{"formula": "RuCu3", "sg": "Fm-3m", "xc": "PET-OMat-S (machine-learned potential)", "lowest optical phonon at the zone centre (negative if imaginary) [cm⁻¹]": 161.0}
{"formula": "InGaAlSb3", "sg": "P3m1", "xc": "PET-OMat-S (machine-learned potential)", "lowest optical phonon at the zone centre (negative if imaginary) [cm⁻¹]": 33.06}